First-principles data

ωB97X-D3(BJ) gives the gas-phase protolysis Ir(cod)Cp + HI → Ir(cod)I + CpH (cod: 1,5-cyclooctadiene) a length of the newly formed Ir–I bond in the first product of 2.57 Å, a Mayer bond order between the newly bonded Ir and I atoms in the first product of 0.88, a Hirshfeld atomic charge of iridium in product 1 of 0.19 e, a r(H–C) for the bond formed in the second product of 1.11 Å and a Mayer bond order (MBO) of the newly formed H–C bond in the second product of 0.92.